Calculated properties

Crystal  Symmetry  Theory  Result
CoTi₄Te₈ (cobalt titanium telluride)  C2/m, no. 12  r2SCAN+rVV10  states at the Fermi level per eV per atom of its element (Co 3d) 0.32; states at the Fermi level per eV per atom of its element (Ti 3d) 1.07; states at the Fermi level per eV per atom of its element (Te 5s) 0.009; states at the Fermi level per eV per atom of its element (Te 5p) 0.15
YPd₆O₈ (yttrium palladium oxide)  Fm-3m, no. 225  r2SCAN meta-GGA  hydrostatic bulk modulus 157 GPa
Cs2CrH4F10  P21/c  HSE06 hybrid DFT  sizes of the largest moments within atomic spheres (Cr) 1.63 μB
Sc₃MgN (scandium magnesium nitride)  C2/m, no. 12  r2SCAN meta-GGA  nearest neighbours (Sc–N) 2.21 Å; nearest neighbours (Sc–Mg) 3.18 Å